Computed values

Q: What does PBE give for Cs2LaYZn2Te6 [No. 12] (-1% uniaxial strain along [001])?
A: The distance from Zn to its farthest first-shell neighbor is 2.804 Å and the avg. transverse strain ε_T is 0.195 %.

Task: estimate the PBE result for α-ZnSO4 (-1% biaxial strain in the (100) plane).
Answer: distance from Zn to its farthest first-shell neighbor 2.308 Å and lattice strain Δd/d_0 of the (100) planes 0.687 %

Task: estimate the PBE result for Cd4Zn4STe7 [Cm] (-2% biaxial strain in the (100) plane).
Answer: distance from Zn to its farthest first-shell neighbor 2.724 Å and lattice strain Δd/d_0 of the (100) planes 2.075 %

Q: What does PBEsol give for MgHgZnTe3 [Imm2]?
A: The distance from Zn to its farthest first-shell neighbor is 2.659 Å.

Q: What does LDA give for Mg6CdZnSe8 [No. 65] (+1% biaxial strain in the (100) plane)?
A: The distance from Zn to its farthest first-shell neighbor is 2.719 Å and the lattice strain Δd/d_0 of the (100) planes is -0.599 %.

Task: estimate the r2SCAN result for brannerite-type ZnV2O6 [C2/m] (-0.8% biaxial strain in the (001) plane).
Answer: distance from Zn to its farthest first-shell neighbor 2.198 Å and lattice strain Δd/d_0 of the (001) planes 1.229 %

Task: estimate the r2SCAN result for MgZnO2 [Cm] (+1.2% uniaxial strain along [010]).
Answer: distance from Zn to its farthest first-shell neighbor 1.991 Å and avg. transverse strain ε_T -0.436 %

Task: estimate the r2SCAN result for ZnPtO3 [No. 63] (at 2 GPa).
Answer: distance from Zn to its farthest first-shell neighbor 2.031 Å and volumetric change -1.188 %

Task: estimate the PBEsol result for CdZn2O3 [No. 8] (+1% uniaxial strain along [010]).
Answer: distance from Zn to its farthest first-shell neighbor 2.037 Å and avg. transverse strain ε_T -0.380 %

Task: estimate the PBE result for Zn6S5Te [Cm] (-2% uniaxial strain along [100]).
Answer: distance from Zn to its farthest first-shell neighbor 2.592 Å and avg. transverse strain ε_T 0.567 %

Task: estimate the PBE result for Ba2ZnBi2 [No. 72] (+1.5% biaxial strain in the (010) plane).
Answer: distance from Zn to its farthest first-shell neighbor 2.909 Å and lattice strain Δd/d_0 of the (010) planes -0.628 %

Q: What does PBEsol give for MgZn6O7 [No. 12] (+1.2% uniaxial strain along [010])?
A: The distance from Zn to its farthest first-shell neighbor is 2.155 Å and the avg. transverse strain ε_T is -0.364 %.

Task: estimate the PBEsol result for ordered Mg0.4Zn0.6O [No. 44] (+2.4% biaxial strain in the (010) plane).
Answer: distance from Zn to its farthest first-shell neighbor 2.005 Å and lattice strain Δd/d_0 of the (010) planes -2.028 %

Task: estimate the PBEsol result for MgHg3ZnTe5 [No. 44] (+1.5% biaxial strain in the (100) plane).
Answer: distance from Zn to its farthest first-shell neighbor 2.694 Å and lattice strain Δd/d_0 of the (100) planes -1.291 %

Q: What does r2SCAN give for ordered Mg0.5Zn0.5S [No. 8] (+1.2% biaxial strain in the (001) plane)?
A: The distance from Zn to its farthest first-shell neighbor is 2.368 Å and the lattice strain Δd/d_0 of the (001) planes is -0.916 %.

Q: What does r2SCAN give for CdZn3Se2Te2 [No. 6] (at 0.5 GPa)?
A: The distance from Zn to its farthest first-shell neighbor is 2.653 Å and the volumetric change is -0.935 %.